First-principles data

According to DFT-PBEsol, ScRhNi₂ in #123 (in the ScRhPt₂ lattice) (remark: without LO-TO splitting) has a highest optical phonon frequency at Γ of 199 cm-1.